Relaxed structures from a DFT study of O on Sb's site at the Ga core of the 90° Shockley partial in GaSb (F-43m)

They can include metastable forms and reference structures, such as a clean host or a free molecule. Learned potentials proposed many of the starting structures, and made any amorphous part.

The defect in the dipole's cell (Ga288OSb287, charge +1), relaxed in r2SCAN:
576
Lattice="21.2393 -21.3152 0.0118 23.7565 21.3152 -0.032 0 0 17.3492" pbc="T T T"
Sb 22.132 -18.203 0.018
Ga 24.608 -17.303 0.019
Sb 16.975 -14.641 0.019
Sb 24.491 -14.648 0.016
Ga 19.485 -13.75 0.02
Ga 26.955 -13.71 0.018
Sb 11.885 -11.099 0.031
Sb 19.446 -11.088 0.017
Sb 26.92 -11.07 0.009
Ga 14.407 -10.192 0.012
Ga 21.954 -10.205 0.013
Sb 29.43 -7.563 0.003
Sb 21.985 -7.545 0.011
Ga 24.492 -6.652 0.006
Ga 31.923 -6.704 0.022
Ga 16.985 -6.644 0.012
Ga 9.373 -6.541 0.021
Sb 31.97 -4.053 0.02
Sb 17.099 -3.982 0.009
Sb 24.608 -3.992 0.004
Sb 9.369 -3.849 0.025
Ga 4.173 -3.102 0.023
Ga 19.646 -3.111 0.004
Ga 27.118 -3.097 -0.002
Sb 19.973 -0.462 0.004
Ga 1.257 0.456 0.041
Ga 14.665 0.545 0.004
Ga 22.491 0.456 -0.01
Sb 15.373 3.135 -0.009
Sb 22.838 3.102 -0.007
Sb 38.352 3.057 0.01
Ga 17.884 3.972 -0.006
Ga 25.366 4.015 -0.005
Ga 40.85 4.014 -0.004
Ga 10.701 4.07 -0.004
Sb 18.021 6.625 0.003
Sb 33.095 6.602 0.028
Sb 10.663 6.708 -0.006
Sb 25.499 6.673 -0.001
Ga 13.139 7.545 -0.011
Ga 20.512 7.528 -0.002
Ga 35.628 7.519 0.002
Ga 28.025 7.56 0.005
Sb 13.132 10.177 -0.003
Sb 20.562 10.183 0.004
Sb 28.082 10.23 0.002
Ga 15.616 11.038 0.031
Ga 23.052 11.094 -0.003
Ga 30.604 11.131 0.018
Sb 23.03 13.754 -0.006
Sb 30.613 13.813 0.002
Ga 18.064 14.567 -0.011
Ga 25.525 14.653 -0.007
Sb 25.43 17.312 -0.015
Ga 20.416 18.178 -0.012
Ga 11.935 -2.901 0.053
Sb 3.81 -0.445 0.109
Ga 33.068 3.907 0.072
Sb 15.592 13.676 0.072
Ga 34.472 -3.264 0.192
Sb 34.993 -0.684 0.701
Sb 37.635 -0.663 1.922
Sb 13.264 -3.927 2.141
Sb 31.099 -0.501 2.122
Sb 16.133 -0.392 2.093
Sb 23.702 -0.444 2.15
Ga 18.696 0.432 2.135
Ga 26.258 0.46 2.094
Ga 42.531 0.47 2.143
Sb 11.792 2.944 2.149
Ga 7.045 4.051 2.143
Ga 9.419 7.598 2.136
Ga 24.138 18.188 2.15
Sb 18.395 -18.195 2.184
Ga 20.885 -17.293 2.185
Sb 20.755 -14.641 2.183
Sb 28.197 -14.623 2.162
Ga 15.658 -13.8 2.189
Ga 23.247 -13.754 2.181
Sb 15.654 -11.111 2.186
Sb 23.203 -11.099 2.177
Sb 30.63 -11.09 2.164
Ga 33.131 -10.29 2.17
Ga 10.622 -10.168 2.201
Ga 18.177 -10.21 2.189
Ga 25.69 -10.197 2.179
Sb 33.121 -7.663 2.172
Sb 10.642 -7.468 2.193
Sb 18.215 -7.536 2.194
Sb 25.715 -7.547 2.174
Ga 20.742 -6.657 2.182
Ga 28.21 -6.672 2.168
Ga 13.188 -6.603 2.169
Sb 20.859 -3.994 2.186
Sb 28.303 -4.016 2.166
Sb 5.51 -3.938 2.19
Ga 38.014 -3.278 2.172
Ga 30.798 -3.159 2.191
Ga 23.385 -3.094 2.169
Ga 8.03 -2.986 2.195
Ga 15.834 -3.048 2.16
Ga 5.25 0.472 2.181
Sb 4.616 3.094 2.166
Sb 19.097 3.077 2.154
Sb 26.62 3.106 2.151
Ga 36.935 3.854 2.172
Ga 14.168 4.024 2.157
Ga 21.604 3.989 2.154
Ga 29.195 3.966 2.162
Sb 21.747 6.646 2.163
Sb 29.29 6.641 2.165
Sb 36.885 6.565 2.163
Sb 14.313 6.669 2.176
Ga 16.81 7.505 2.175
Ga 31.836 7.502 2.209
Ga 24.249 7.559 2.164
Sb 16.84 10.152 2.191
Sb 24.309 10.222 2.166
Sb 31.869 10.199 2.184
Ga 19.32 11.061 2.172
Ga 26.817 11.124 2.165
Sb 19.293 13.714 2.172
Sb 26.814 13.791 2.161
Ga 21.769 14.624 2.163
Ga 29.327 14.706 2.165
Sb 21.666 17.28 2.153
Sb 23.798 20.848 2.158
Ga 35.596 -6.82 2.28
Sb 7.94 -0.3 2.261
Sb 34.285 3.006 2.294
Sb 35.568 -4.188 2.38
Ga 33.547 0.439 2.614
Sb 12.468 -0.232 3.666
Sb 41.244 -0.47 4.247
Ga 29.863 0.444 4.243
Ga 38.666 0.448 4.204
Ga 10.683 4.124 4.229
Sb 22.141 -18.209 4.346
Ga 24.616 -17.31 4.348
Sb 24.488 -14.659 4.345
Ga 19.483 -13.763 4.35
Ga 26.963 -13.764 4.341
Sb 19.449 -11.102 4.349
Sb 26.907 -11.119 4.341
Ga 21.957 -10.215 4.345
Ga 29.387 -10.249 4.336
Sb 21.99 -7.556 4.342
Sb 29.384 -7.617 4.337
Ga 31.886 -6.853 4.34
Ga 24.491 -6.653 4.339
Sb 31.887 -4.235 4.334
Sb 24.605 -3.998 4.332
Ga 4.155 -3.105 4.342
Ga 19.609 -3.084 4.349
Ga 27.11 -3.107 4.329
Ga 11.997 -2.89 4.268
Sb 27.371 -0.453 4.301
Sb 3.864 -0.439 4.293
Ga 1.321 0.459 4.299
Ga 14.973 0.468 4.317
Ga 22.447 0.452 4.326
Sb 15.431 3.109 4.291
Sb 22.828 3.098 4.321
Sb 38.323 3.092 4.324
Sb 8.219 3.222 4.345
Ga 17.919 3.985 4.327
Ga 25.365 4 4.318
Ga 40.847 4.001 4.312
Sb 18.032 6.636 4.343
Sb 10.647 6.749 4.298
Sb 25.5 6.665 4.326
Ga 20.521 7.531 4.332
Ga 35.627 7.502 4.342
Ga 13.128 7.577 4.342
Ga 28.027 7.556 4.327
Sb 13.123 10.207 4.344
Sb 20.565 10.183 4.335
Sb 28.085 10.231 4.33
Ga 23.053 11.095 4.334
Ga 30.609 11.138 4.342
Sb 23.029 13.753 4.331
Sb 30.622 13.828 4.332
Ga 18.063 14.586 4.35
Ga 25.522 14.649 4.325
Sb 25.42 17.308 4.317
Ga 20.424 18.193 4.317
Sb 16.972 -14.654 4.352
Sb 11.882 -11.111 4.364
Ga 14.401 -10.187 4.358
Sb 14.429 -7.499 4.353
Ga 16.961 -6.604 4.358
Ga 9.388 -6.514 4.366
Sb 39.229 -4.08 4.365
Sb 17.045 -3.926 4.367
Sb 9.392 -3.801 4.363
Sb 19.864 -0.43 4.358
Sb 30.426 3.061 4.358
Sb 33.088 6.59 4.41
Ga 15.624 11.018 4.369
Sb 15.61 13.648 4.409
Ga 34.297 -3.292 4.546
Ga 33.051 3.893 4.469
Ga 8.863 0.654 4.66
Sb 33.803 -0.698 5.071
Ga 11.143 0.615 5.784
Sb 31.147 -0.672 6.262
Sb 37.677 -0.51 6.435
Ga 42.53 0.453 6.41
Sb 11.811 3.148 6.399
Sb 23.853 20.872 6.442
Sb 18.369 -18.21 6.514
Ga 20.867 -17.314 6.514
Sb 20.744 -14.657 6.519
Sb 28.18 -14.611 6.531
Ga 15.707 -13.755 6.525
Ga 23.238 -13.771 6.516
Sb 15.681 -11.085 6.519
Sb 23.192 -11.114 6.515
Sb 30.63 -11.098 6.503
Ga 33.122 -10.263 6.527
Ga 10.623 -10.176 6.532
Ga 18.199 -10.197 6.514
Ga 25.679 -10.216 6.505
Sb 25.699 -7.568 6.507
Sb 33.117 -7.634 6.533
Sb 10.633 -7.476 6.533
Sb 18.233 -7.532 6.506
Ga 20.755 -6.654 6.507
Ga 28.191 -6.707 6.507
Ga 13.158 -6.541 6.505
Sb 28.255 -4.065 6.505
Sb 5.435 -4.005 6.517
Sb 20.873 -3.995 6.498
Sb 13.192 -3.831 6.494
Ga 30.745 -3.274 6.482
Ga 37.974 -3.177 6.513
Ga 7.933 -3.068 6.517
Ga 23.396 -3.095 6.499
Ga 15.782 -2.999 6.547
Sb 23.693 -0.445 6.484
Ga 18.581 0.449 6.545
Ga 4.887 0.459 6.54
Ga 26.217 0.475 6.479
Sb 4.591 3.115 6.516
Sb 19.097 3.082 6.504
Sb 26.594 3.117 6.497
Ga 14.29 4.007 6.476
Ga 21.612 3.983 6.495
Ga 29.151 4 6.494
Ga 37.041 3.983 6.531
Ga 7.034 4.068 6.522
Sb 21.746 6.644 6.501
Sb 14.333 6.655 6.495
Sb 29.271 6.665 6.506
Sb 36.951 6.652 6.509
Ga 16.819 7.523 6.515
Ga 24.251 7.543 6.497
Ga 31.811 7.539 6.545
Ga 9.416 7.581 6.478
Sb 16.85 10.165 6.537
Sb 24.301 10.204 6.501
Sb 31.858 10.222 6.52
Ga 19.333 11.057 6.506
Ga 26.807 11.093 6.5
Sb 19.313 13.703 6.503
Sb 26.783 13.757 6.496
Ga 21.778 14.643 6.498
Ga 29.289 14.648 6.497
Sb 21.678 17.303 6.489
Ga 24.154 18.207 6.486
Ga 35.604 -6.811 6.583
Sb 7.37 -0.445 6.568
Sb 34.519 3.057 6.638
Sb 35.577 -4.178 6.652
Sb 15.946 -0.331 6.678
Ga 35.247 0.486 6.948
Sb 11.059 -0.413 8.293
Ga 30.12 0.449 8.54
Ga 11.731 -3.013 8.597
Sb 19.952 -0.454 8.639
Sb 27.528 -0.455 8.581
Sb 41.418 -0.467 8.623
Ga 38.926 0.43 8.55
Ga 22.479 0.457 8.64
Sb 30.46 3.09 8.636
Ga 10.68 4.083 8.586
Sb 10.645 6.713 8.634
Sb 22.117 -18.211 8.691
Ga 24.588 -17.307 8.688
Sb 24.484 -14.651 8.689
Sb 16.979 -14.647 8.696
Ga 19.489 -13.756 8.691
Ga 26.945 -13.708 8.679
Sb 11.882 -11.1 8.704
Sb 19.449 -11.093 8.686
Sb 26.917 -11.068 8.679
Ga 14.402 -10.185 8.68
Ga 21.957 -10.208 8.683
Ga 29.408 -10.201 8.668
Sb 29.43 -7.558 8.677
Sb 14.439 -7.497 8.658
Sb 21.989 -7.548 8.679
Ga 24.494 -6.651 8.676
Ga 31.924 -6.704 8.694
Ga 9.31 -6.625 8.704
Ga 16.98 -6.64 8.673
Sb 31.973 -4.052 8.692
Sb 39.225 -4.102 8.658
Sb 9.226 -3.956 8.706
Sb 17.091 -3.976 8.659
Sb 24.61 -3.99 8.67
Ga 4.161 -3.108 8.701
Ga 19.641 -3.104 8.667
Ga 27.12 -3.098 8.67
Ga 1.254 0.45 8.703
Ga 8.577 0.44 8.732
Sb 8.257 3.116 8.662
Sb 22.835 3.101 8.667
Sb 38.356 3.056 8.683
Sb 15.489 3.22 8.687
Ga 33.066 3.906 8.745
Ga 17.972 4.043 8.676
Ga 25.363 4.008 8.668
Ga 40.854 4.008 8.67
Sb 33.093 6.601 8.702
Sb 18.06 6.678 8.684
Sb 25.491 6.665 8.673
Ga 28.016 7.544 8.679
Ga 35.627 7.518 8.675
Ga 13.13 7.554 8.657
Ga 20.545 7.559 8.674
Sb 13.129 10.182 8.666
Sb 20.577 10.207 8.68
Sb 28.063 10.209 8.677
Ga 15.615 11.044 8.704
Ga 23.064 11.105 8.67
Ga 30.582 11.094 8.693
Sb 15.594 13.681 8.746
Sb 23.032 13.762 8.669
Sb 30.562 13.766 8.678
Ga 18.067 14.572 8.663
Ga 25.525 14.654 8.668
Sb 25.421 17.312 8.662
Ga 20.424 18.181 8.661
Sb 3.799 -0.451 8.76
Ga 34.475 -3.263 8.866
Ga 14.874 0.664 9.016
Sb 34.998 -0.683 9.375
Ga 12.611 0.661 10.148
Sb 37.644 -0.66 10.594
Sb 13.229 -3.845 10.737
Sb 11.86 3.173 10.742
Sb 28.18 -14.606 10.829
Sb 30.628 -11.091 10.83
Ga 33.128 -10.282 10.84
Ga 25.688 -10.192 10.85
Sb 33.121 -7.658 10.844
Sb 25.714 -7.542 10.847
Ga 20.744 -6.661 10.847
Ga 28.211 -6.674 10.847
Ga 13.176 -6.54 10.8
Sb 20.868 -3.998 10.842
Sb 28.303 -4.017 10.841
Ga 38.017 -3.275 10.847
Ga 15.857 -3.056 10.82
Ga 23.392 -3.094 10.835
Sb 31.095 -0.5 10.793
Sb 23.713 -0.444 10.8
Ga 26.264 0.461 10.757
Ga 42.539 0.468 10.82
Sb 4.585 3.101 10.845
Sb 19.133 3.097 10.844
Sb 26.62 3.107 10.825
Ga 36.936 3.854 10.845
Ga 21.63 3.998 10.841
Ga 29.195 3.965 10.836
Ga 7.009 4.073 10.784
Ga 14.278 4.149 10.822
Sb 29.289 6.64 10.84
Sb 36.885 6.565 10.837
Sb 21.758 6.654 10.842
Ga 9.408 7.599 10.788
Ga 24.256 7.56 10.843
Sb 24.306 10.22 10.843
Ga 19.337 11.086 10.849
Ga 26.812 11.113 10.844
Sb 19.303 13.733 10.848
Sb 26.796 13.777 10.841
Ga 21.778 14.635 10.841
Sb 21.671 17.289 10.832
Ga 24.142 18.193 10.833
Sb 23.809 20.853 10.838
Sb 18.393 -18.198 10.862
Ga 20.881 -17.295 10.864
Sb 20.753 -14.642 10.859
Ga 15.657 -13.797 10.86
Ga 23.244 -13.754 10.856
Sb 15.652 -11.104 10.855
Sb 23.202 -11.098 10.851
Ga 10.625 -10.168 10.877
Ga 18.179 -10.214 10.854
Sb 10.642 -7.47 10.865
Sb 18.218 -7.542 10.851
Sb 5.47 -3.971 10.879
Ga 30.798 -3.16 10.864
Ga 7.98 -3.032 10.919
Sb 16.377 -0.437 10.886
Ga 18.872 0.443 10.858
Ga 5.088 0.461 10.922
Sb 14.351 6.758 10.851
Ga 31.836 7.501 10.884
Ga 16.847 7.559 10.853
Sb 16.86 10.192 10.868
Sb 31.869 10.197 10.86
Ga 29.305 14.678 10.851
Ga 35.597 -6.816 10.955
Sb 34.284 3.007 10.968
Sb 35.57 -4.185 11.055
Sb 7.674 -0.364 11.067
Ga 33.545 0.44 11.285
Sb 12.591 -0.349 12.74
Sb 41.247 -0.467 12.924
Ga 29.86 0.445 12.916
Ga 38.669 0.449 12.879
Ga 10.64 4.136 12.915
Sb 10.649 6.757 12.946
Sb 22.133 -18.206 13.031
Ga 24.605 -17.303 13.032
Sb 24.482 -14.654 13.025
Sb 16.97 -14.65 13.026
Ga 19.483 -13.76 13.025
Ga 26.952 -13.748 13.011
Sb 11.885 -11.109 13.038
Sb 19.447 -11.098 13.022
Sb 26.905 -11.107 13.014
Ga 29.393 -10.261 13.014
Ga 14.397 -10.162 13.017
Ga 21.955 -10.212 13.019
Sb 21.988 -7.553 13.015
Sb 29.387 -7.625 13.016
Sb 14.421 -7.467 12.997
Ga 31.886 -6.853 13.015
Ga 24.489 -6.652 13.014
Ga 16.97 -6.628 13.02
Ga 9.398 -6.511 13.041
Sb 31.885 -4.236 13.01
Sb 39.23 -4.074 13.042
Sb 17.073 -3.961 13.017
Sb 24.604 -3.996 13.005
Sb 9.434 -3.804 13.043
Ga 4.148 -3.115 13.044
Ga 19.636 -3.1 13.012
Ga 27.11 -3.106 13.005
Ga 12.091 -2.972 12.977
Sb 3.801 -0.453 13.047
Sb 27.366 -0.451 12.974
Ga 15.132 0.41 13.039
Ga 1.282 0.458 13.015
Ga 22.543 0.453 13.012
Sb 15.422 3.087 12.956
Sb 22.849 3.104 13.008
Sb 30.426 3.061 13.033
Sb 38.322 3.093 12.999
Sb 8.174 3.262 12.99
Ga 17.906 3.977 13.005
Ga 25.378 4.006 12.999
Ga 40.846 4.004 12.989
Sb 18.031 6.633 13.018
Sb 25.507 6.669 13.005
Ga 20.52 7.529 13.009
Ga 35.628 7.504 13.017
Ga 13.125 7.609 13.011
Ga 28.033 7.56 13.005
Sb 13.122 10.229 13.02
Sb 20.565 10.182 13.011
Sb 28.089 10.233 13.008
Ga 15.625 11.031 13.045
Ga 23.052 11.092 13.013
Ga 30.613 11.141 13.018
Sb 23.026 13.75 13.01
Sb 30.629 13.829 13.011
Ga 18.065 14.593 13.026
Ga 25.518 14.643 13.009
Sb 25.413 17.301 13.004
Ga 20.424 18.196 12.995
Sb 20.005 -0.455 13.053
Ga 33.051 3.895 13.144
Sb 33.089 6.592 13.086
Sb 15.613 13.658 13.086
Ga 34.295 -3.291 13.221
Ga 8.735 0.697 13.32
Sb 33.798 -0.697 13.744
Ga 10.901 0.811 14.539
Sb 31.142 -0.672 14.937
Sb 37.674 -0.509 15.109
Ga 42.511 0.456 15.1
Sb 11.796 3.242 15.097
Ga 14.293 4.031 15.121
Sb 23.825 20.869 15.146
Sb 18.367 -18.206 15.194
Ga 20.865 -17.308 15.198
Sb 20.742 -14.651 15.198
Sb 28.181 -14.579 15.198
Ga 23.237 -13.765 15.197
Ga 15.704 -13.744 15.196
Sb 15.675 -11.071 15.185
Sb 23.19 -11.108 15.192
Sb 30.64 -11.115 15.186
Ga 33.124 -10.259 15.207
Ga 10.629 -10.166 15.208
Ga 18.197 -10.197 15.191
Ga 25.679 -10.215 15.185
Sb 25.697 -7.566 15.184
Sb 33.116 -7.631 15.213
Sb 10.655 -7.467 15.206
Sb 18.231 -7.534 15.185
Ga 20.754 -6.657 15.185
Ga 28.191 -6.71 15.182
Ga 13.187 -6.553 15.192
Sb 28.252 -4.066 15.181
Sb 5.472 -3.998 15.201
Sb 20.877 -4 15.18
Sb 13.253 -3.863 15.22
Ga 30.743 -3.274 15.158
Ga 37.972 -3.175 15.188
Ga 7.982 -3.066 15.201
Ga 23.401 -3.098 15.179
Ga 15.843 -3.049 15.202
Sb 23.727 -0.449 15.189
Ga 18.728 0.439 15.211
Ga 26.24 0.478 15.169
Sb 4.604 3.121 15.191
Sb 19.097 3.084 15.18
Sb 26.604 3.121 15.178
Ga 21.611 3.986 15.175
Ga 29.158 4.005 15.172
Ga 37.041 3.984 15.207
Ga 7.029 4.115 15.184
Sb 21.747 6.644 15.179
Sb 14.328 6.672 15.158
Sb 29.277 6.67 15.183
Sb 36.951 6.654 15.184
Ga 16.816 7.525 15.186
Ga 24.252 7.546 15.175
Ga 31.815 7.546 15.222
Ga 9.435 7.556 15.155
Sb 16.849 10.165 15.211
Sb 24.304 10.206 15.178
Sb 31.866 10.229 15.197
Ga 19.332 11.055 15.181
Ga 26.811 11.099 15.178
Sb 19.311 13.701 15.179
Sb 26.794 13.761 15.175
Ga 21.775 14.64 15.176
Ga 29.303 14.657 15.178
Sb 21.673 17.299 15.168
Ga 24.146 18.205 15.168
Ga 35.604 -6.808 15.26
Sb 35.574 -4.176 15.328
Sb 7.393 -0.452 15.274
Sb 16.159 -0.4 15.305
Ga 4.903 0.464 15.26
Sb 34.518 3.058 15.313
Ga 35.244 0.486 15.621
O 10.685 0.262 16.465
Ga 30.125 0.449 17.221
Ga 38.913 0.431 17.23
Ga 8.899 0.552 17.192
Ga 29.414 -10.208 17.344
Sb 14.448 -7.511 17.348
Sb 39.219 -4.106 17.333
Sb 27.536 -0.456 17.271
Sb 41.4 -0.47 17.304
Ga 12.265 -0.424 17.312
Sb 30.464 3.091 17.313
Sb 8.265 3.165 17.31
